First-principles data

According to HSE06-D3(BJ)//r2SCAN+rVV10, the etch step *Al + *NH2 + HBr(g) → *Al-Br + NH3(g) (HBr turning NH2 into NH3; once the site has reacted with 1 HBr) on AlN(10-10) surface passivated with one fluorine atom on every top-layer aluminum and one hydrogen atom on every top-layer nitrogen (lateral cell size: 0.93 nm²) (remark: not checked against measurements; other bonds change too; the reference surface relaxed to a lower form) has a reaction energy E_rxn (separated reactants to separated products, best of the sites sampled) of 0.39 eV.

At the r2SCAN+rVV10 level, the band of the twist of NH2 bonded to Hf and Si (the highest in wavenumber of 3 such; one mode per cell) at the reacting site after the step N-H* + HfBr4 → N-HfBr3* + HBr on β-Si3N4(0001) (NH2: 6.0 nm⁻², NH: 6.0 nm⁻²) (slab model with a cell area of 1.5 nm²) (remark: such values missed their lab check in r2SCAN+rVV10; the product may have lower forms) shows a vibrational frequency in the harmonic approximation of 951 1/cm.

According to r2SCAN on HSE06 geometries, Au on Ga's site in β-Ga2O3 (space group C2/m) (charge +1, spin 1/2, on the Ga site with 6 O at a mean 2.00 Å, about C1 symmetry, nucleus: Ga with 6 O at 1.91 to 2.19 Å, 3.17 Å from the atom with the most spin) (remark: the isotropic part lacks core polarization; in a test radical the isotropic part was over 25% off the all-electron value) has an A_iso(⁶⁹Ga) of -23.2 MHz and an anisotropic part (A∥ − a_iso)/2 of the ⁶⁹Ga hyperfine interaction of 0.31 MHz.

At the r2SCAN ΔSCF on r2SCAN+rVV10 geometries level, a C atom (in C11H10Co2O5; bonded to H, C and 2 Co) of the adsorbed product of the step CCTBA → CO* + C11H10Co2O5* (CCTBA dissociates at its Co-C bond) on bare Cu(111) slab (at a coverage of 1.14/nm²) (remark: not checked against measurements; the product may have lower forms) shows a core-level C 1s binding-energy shift (relative to C bonded to H, C and 2 Co in gaseous CCTBA, after adding the adsorbate-free surface's work function) of -1.56 eV, an initial-state part of the C 1s shift (relative to C bonded to H, C and 2 Co in gaseous CCTBA, after adding the adsorbate-free surface's work function) of 0.33 eV and a final-state (screening) part of the C 1s shift (relative to C bonded to H, C and 2 Co in gaseous CCTBA, after adding the adsorbate-free surface's work function) of -1.89 eV.

According to r²SCAN, an In atom (bonded to 5 O; to 6 O without the defect; 2.65 Å from the defect) at an O vacancy holding one H (charge +1; as H on metal; the missing O was bonded to 3 In and 2 Zn; nearest metals Zn at 1.9 Å, In at 2.1 Å, In at 2.5 Å, In at 2.7 Å and Zn at 2.7 Å) in amorphous In-Zn mixed oxide with a molar In-to-Zn ratio of 1:2 (remark: not checked against measurements; a learned potential made the glass; without the cell's charged background, about 0.2 eV higher per unit of positive charge; with the core hole its sign may differ) has a ΔE_B(In 1s, initial state) with respect to the pristine-film In average of 0.61 eV and an In 1s binding energy shift in the initial-state approximation, relative to the same atom without the defect of 0.45 eV.

At the r²SCAN level, decohesion between adjacent (100) planes in germanium dioxide (GeO2) (space group P42/mnm) (rutile form, two oxygen-terminated surfaces, layer spacing at the cut 0.50 Å before cleavage) shows a tensile stress across the cleavage plane when rigidly opened by 0.15 Å of 19.9 GPa, a tensile stress across the cleavage plane when rigidly opened by 0.3 Å of 28.7 GPa, a tensile stress across the cleavage plane when rigidly opened by 0.45 Å of 30.1 GPa, a tensile stress across the cleavage plane when rigidly opened by 0.6 Å of 28.9 GPa, a tensile stress across the cleavage plane when rigidly opened by 0.8 Å of 23.8 GPa and a tensile stress across the cleavage plane when rigidly opened by 1.05 Å of 17.0 GPa.

According to r²SCAN, an H on metal at two interstitial H from a split H2 (charge 0) in amorphous In-Zn oxide (In:Zn = 2:1) (remark: such values missed their lab check, which had only other elements; a learned potential made the glass) has an absolute ²H quadrupole coupling constant C_Q, averaged over 4 sites of 0.041 MHz, a ²H C_Q magnitude (min. of 4 sites) of 0.031 MHz, a ²H nuclear quadrupole coupling constant C_Q (absolute value, maximum over 4 sites) of 0.058 MHz and a ²H NQCC (C_Q) magnitude scatter (1σ, N = 4 sites) of 0.012 MHz.

At the optB88-vdW//rev-vdW-DF2 level, *AlH(CH3)2Cl + *TiCl3 → *Ti(CH3)Cl3 + *AlH(CH3)Cl on Al-terminated Al3Ti(110) (remark: the same calculation in rev-vdW-DF2 missed its lab check; a lower path, on which other bonds change too, may exist) shows an E_a relative to separately adsorbed reactants of 0.81 eV.

According to BEEF-vdW on rev-vdW-DF2 geometries, an ordered monolayer of the phosphonic acid C10H6F17O3P (R-PO(OH)2 → RPO3H* + ½ H2, R = 1H,1H,2H,2H-perfluorodecyl) on bare Pd(111) (3.05 molecules per nm², 1 per cell) (remark: not checked against measurements; r2SCAN+rVV10's magnetism here may be an artefact) has an energy of reaction per attached molecule starting from the unfunctionalised substrate and the gas (negative if downhill) of -1.24 eV and a bare-substrate work function of 5.48 eV.

At the r2SCAN on HSE06 geometries level, Sn on Si's site next to Zr on Si's site in α-quartz SiO2 (space group P3221) (charge +1, spin 1/2, about C1 symmetry, nucleus: O with 1 Si at 1.62 Å and 1 Zr at 1.93 Å, 2.57 Å from the atom with the most spin) shows an oxygen-17 quadrupole coupling constant (QCC) of -2.43 MHz and a site spin magnetisation (Voronoi-cell integration) of 0.054 electrons.

At the LAK on r2SCAN geometries level, an In atom (bonded to 6 O; 2.84 Å from the defect) at interstitial H (charge -1; as H on metal; nearest metals In at 1.9 Å, In at 2.0 Å, In at 2.8 Å, In at 3.3 Å and In at 3.6 Å) in non-crystalline In2O3 (remark: such values missed their lab check, which had only other elements; a learned potential made the glass; usually not the lowest form at this charge) shows a ¹¹⁵In NQCC (C_Q) of -257 MHz.

According to harmonic transition-state theory on optB88-vdW//rev-vdW-DF2, AlI3* → AlI2* + I* on Al-terminated θ-CuAl2(001) with 8.2 Cl/nm² preadsorbed (periodic surface cell of 1.46 square nanometres) (remark: the same calculation in rev-vdW-DF2 missed its lab check on clean surfaces' barriers; the surface itself rearranges; the layer rearranges into a higher form than its reference, and a lower one may exist; any barrier to entering the layer is left out; may be too fast, as any rise to the separated fragments isn't counted) has a log10 γ (reaction probability per gas-phase collision with the surface, no blocking by the layer, 300 °C) of -2.8.

According to rev-vdW-DF2, an ordered monolayer of the carboxylic acid C12H24O3 (R-COOH → RCOO* + H*, R = 11-hydroxyundecyl, H* on a surface anion) on bare rutile TiO2(110) (3.49 molecules per nm², 2 per cell) (remark: this kind of calculation missed its lab check; sensitive to the slab's thickness; such changes were mostly too negative) has a vacuum level shift ΔE_vac on coating, excluding band bending of -1.02 eV.

According to ωB97M-V/SMD//B3LYP-D4, transition state 1 of OH⁻ cleaving the Si-C bond between Si(OH)3 and CH3 in an organosilicate low-k dielectric cluster model, in water (no further explicit waters, etchant at 1 mol/L, associative path; at this point: Si-O forms) has a WBI of the Si–C bond to the leaving group of 0.77, an intrinsic atomic orbital partial charge on the central silicon atom of 1.81 e, an intrinsic atomic orbital (IAO) charge of the departing carbon of -0.94 e and a Wiberg bond index of the forming Si–O bond of 0.21.

According to RPBE//rev-vdW-DF2, the surface step MoCl4* + H* → MoCl3* + HCl* on an Mo(321) slab carrying 10.8 preadsorbed H atoms per nm² (periodic surface cell of 1.11 square nanometres) (remark: an adsorbed state may be short-lived; it may split as it lands; the layer rearranges into a higher form than its reference, and a lower one may exist; only an estimate, as no saddle converged) has an E_a relative to separately adsorbed reactants of 1.75 eV.

According to LAK on r2SCAN geometries, a Zn atom (bonded to 4 O; 3.98 Å from the defect) at an O vacancy (charge +2; the missing O was bonded to 4 Zn; nearest metals Zn at 2.0 Å, Zn at 2.1 Å, Zn at 2.3 Å, Zn at 2.5 Å and Zn at 3.3 Å) in amorphous In-Zn mixed oxide with a molar In-to-Zn ratio of 1:5 (remark: such values missed their lab check; a learned potential made the glass; includes a lasting rearrangement of the glass) has a zinc-67 quadrupolar coupling C_Q of 7.5 MHz.

At the r²SCAN level, a Zn atom (bonded to 4 O; 3.67 Å from the defect) at an O vacancy with one H 4.4 Å away (charge -1; as H on metal; the missing O was bonded to 3 In; the metals nearest to the vacant site are In at 1.5 Å, In at 2.2 Å, Ga at 2.5 Å, In at 2.7 Å and In at 3.5 Å) in amorphous In-Ga-Zn oxide (In:Ga:Zn = 3:1:2) (remark: not checked against measurements; a learned potential made the glass; it may ionize in a larger cell; metals trap two of the electrons, and in HSE06 such forms are almost never as stable as charge +1; includes a lasting rearrangement of the glass; without the cell's charged background, about 0.2 eV higher per unit of positive charge; with the core hole its sign may differ) shows a ΔE_B(Zn 1s, initial state) with respect to the pristine-film Zn average of 0.13 eV and a Zn 1s binding energy shift in the initial-state approximation, relative to the same atom without the defect of -0.07 eV.

According to r²SCAN, an Al-on-As antisite (Al_As) in zinc-blende aluminum arsenide (net magnetization 2 μB (q = +2), 3 μB (q = +1)) (remark: one charge is never the lowest (negative U); one charge would lose its carrier to a band; such barriers missed their lab check, and real ones can be far lower) has a classical thermal barrier for hole capture from the 1D configuration-coordinate model, starting charge state +1 of 0.18 eV.

According to r2SCAN+rVV10 with HSE06 band edges, a Cl substitutional on Sb (Cl_Sb) in Al4Sb3As (space group P-43m) (ordered phase of the alloy, optimal growth conditions for incorporation, chemical potentials of -2.47 eV (Cl) and -0.48 eV (Sb) relative to their elemental references) (remark: not checked against measurements) has an energy of formation for net charge +2 with the electron chemical potential at the VBM of 1.01 eV, an energy of formation for net charge +1 with the electron chemical potential at the VBM of 1.91 eV, an energy of formation for net charge 0 with the electron chemical potential at the VBM of 2.40 eV, an energy of formation for net charge -2 with the electron chemical potential at the VBM of 6.01 eV and a defect formation energy E^f for a mid-gap Fermi level of 2.40 eV.

According to r2SCAN+rVV10 on r2SCAN geometries, an extra Rh atom in amorphous MgAl2O4 (Fermi level at mid-gap) (remark: not checked against measurements; a learned potential made the glass) has a most stable charge state of 1 e.

According to RPBE + harmonic transition-state theory on rescaled rev-vdW-DF2 geometries and vibrations, inward O diffusion at stepped Ru(10-15) (most weakly bound O adatom at a coverage of 4.9 atoms/nm² (5 per cell), the rest remaining adsorbed, from its most stable surface site to its most stable subsurface site within 2.15 Å of the surface) (remark: not checked against measurements) has a log₁₀ rate constant (s⁻¹) at 200 °C of -10.1, a log₁₀ rate constant (s⁻¹) at 300 °C of -6.1 and a log₁₀ rate constant (s⁻¹) at 400 °C of -3.2.

At the r2SCAN molecular dynamics level, the recoil ejection of HfF from the surface of initially bare amorphous HfO2, then modified (O replaced by 2 F: 2.5 per nm²) (kick along the outward normal to the group HfF as a whole with ligands that it shared with its neighbours, which has 3 Hf-O, 3 Hf-F and 1 F-Hf bonds to the surface and whose Hf lies 2.83 Å below the highest atom, 1.19 nm² cell at 0 K, one trajectory after a recoil of 17.96 eV) (remark: may be off, as the trajectory didn't conserve energy well; a learned potential made the glass) shows a ΔE_pot(t = 14.07 fs) of 2.65 eV, a ΔE_pot(t = 26.33 fs) of 5.22 eV, a ΔE_pot(t = 42.69 fs) of 7.43 eV, a ΔE_pot(t = 63.1 fs) of 8.88 eV, a ΔE_pot(t = 87.46 fs) of 9.60 eV and a ΔE_pot(t = 115.94 fs) of 11.65 eV.

At the TASK on r2SCAN geometries level, chlorine-doped TiO2 in the anatase (I41/amd) structure (Cl on 0.781% of O sites, 4.6×10²⁰ Cl atoms per cm³) (periodic neutral doping, host r2SCAN lattice, single mirror plane at the site, without spin-orbit coupling) (remark: not checked against measurements; another form is close in energy, and other methods may prefer it) shows a Fermi level relative to the conduction band minimum in the rigid-band model of the undoped host with the same number of electrons of 0.202 eV and a rigid-band density of states at the Fermi level of the undoped host at the same electron concentration of 3.8e+21 per eV per cm³.

At the rev-vdW-DF2 level, the reaction NiCp(NO)* → Ni(NO)* + (Cp)* on Ni/Si-terminated NiSi(111) precovered with 5.2 Cl per nm² (periodic surface cell of 1.16 square nanometres) (remark: this method missed its lab check on clean surfaces' barriers; the layer rearranges into a higher form than its reference, and a lower one may exist; the saddle has no imaginary mode on a rigid slab; the surface itself rearranges; the search may have missed a lower arrangement of the layer; a lower path may have been missed; DFT didn't follow the whole path) shows a barrier height from the adsorbed reactant to the transition state of 2.00 eV.

According to HSE06 ΔSCF on r2SCAN+rVV10 geometries, a C atom (in C3H9Si; bonded to 3 H and Si; one of 3 alike) of reacted SiMe3Cl (split into C3H10OSi (with OH from the slab, with no bond to the surface) and Cl (on Zn)) on hydroxylated wurtzite-phase ZnO(10-10) carrying 3.0 terminal and 3.0 bridging OH with 3.0 co-adsorbed H2O per nm² (at a coverage of 0.75/nm²) (remark: its lab check passed, but had no case like this; other products may be lower) has a C 1s binding energy (referenced to the vacuum level of the adsorbate-free surface, calibrated to one measured line) of 288.96 eV.

At the optB86b-vdW on r2SCAN geometries level, dissolved Sc in OsAl (space group Pm-3m) (rich limits set by the pure elements or spontaneous vacancies, ignoring other compounds) (remark: the same calculation in r2SCAN missed its lab check; this route is in doubt) shows a Q (V_Os mechanism, equilibrium, Os-rich, from the most stable site) of 4.71 eV, an Os-rich equilibrium activation enthalpy of diffusion via V_Al, with its most stable site as the zero of energy of 5.81 eV, an Al-rich equilibrium activation enthalpy of diffusion via V_Os, with its most stable site as the zero of energy of 3.25 eV and a Q (V_Al mechanism, equilibrium, Al-rich, from the most stable site) of 7.29 eV.

According to PBEsol, the band of the antisymmetric Zr-F stretch of F bonded to three Zr (mixed with the Zr-F stretch of F bonded to two Zr; one mode per cell) on fluorinated monoclinic ZrO2(-111), with 18.0 F per nm² (slab model with a cell area of 1.3 nm²) (remark: such values missed their lab check in r2SCAN+rVV10) has a vibrational frequency in the harmonic approximation of 502 1/cm.

According to RPBE on r2SCAN geometries, Ca impurity in tungsten (W) (space group Pm-3n) (remark: the same calculation in r2SCAN missed its lab check on differences between solutes) has a Q_vac (equilibrium, from the most stable site) of 5.47 eV.

At the HSE06 level, C on O's site next to Ti on Hf's site in HfZrO4 (space group Pc) (polar orthorhombic phase, Hf and Zr in alternate (001) planes, charge -1, spin 1/2, on the O site with 2 Hf and 1 Zr at a mean 2.11 Å, about C1 symmetry, nucleus: Ti with 1 C at 1.90 Å and 6 O at 2.06 to 2.42 Å, part of the defect, 1.9 Å from the atom with the most spin) (remark: this charge is never the stable one) shows a site spin magnetisation (Voronoi-cell integration) of 0.089 electrons, a s-orbital spin population in the atom's PAW sphere of 0.001 electrons, an atomic p spin population ρ_p (PAW sphere) of 0.003 electrons and a d-orbital spin population in the atom's PAW sphere of 0.080 electrons.

According to ωB97M-V/C-PCM//B3LYP-D4, the aqueous oxidation of the Si-As bond of SiF3-AsH2 (a cluster model of arsenic-doped silicon) by HO2⁻ (3 further explicit waters, etchant at 1 mol/L, multistep oxidation) (remark: this method missed its lab check) has a Gibbs energy change ΔG for forming the prereaction complex from the separated reactants at 25 °C of 32.9 kJ/mol, a Gibbs energy of the addition intermediate at 25 °C measured from the isolated reactants of -63.0 kJ/mol, a free energy of the second transition state (formation of the As-O bond, cleavage of the Si-As and O-O bonds and hydrogen transfer) with respect to the isolated reactants at 25 °C of -17.2 kJ/mol and a Gibbs free energy of the product complex relative to the separated reactants at 25 °C of -457.6 kJ/mol.

At the r²SCAN level, a Ga atom (bonded to 4 O; 3.58 Å from the defect) at an O vacancy holding one H (charge -1; as H on metal; the missing O was bonded to 4 Zn; nearest metals Zn at 1.6 Å, Zn at 1.7 Å, Zn at 1.7 Å, Zn at 2.2 Å and Zn at 3.5 Å) in amorphous Ga-Zn mixed oxide with a molar Ga-to-Zn ratio of 1:5 (remark: such values missed their lab check; a learned potential made the glass; metals trap two of the electrons, and in HSE06 such forms are almost never as stable as charge +1) shows a quadrupole interaction constant C_Q of the ⁷¹Ga nucleus of 11.1 MHz and an asymmetry parameter of the nuclear quadrupole interaction of 0.43.

According to ωB97M-V//ωB97X-D3(BJ), gaseous Fe(CO)4(NMe3) (name: tetracarbonyl(trimethylamine)iron) (remark: not checked against measurements) has an anion vertical detachment energy (anion consists of loosely bound fragments) of 2.76 eV.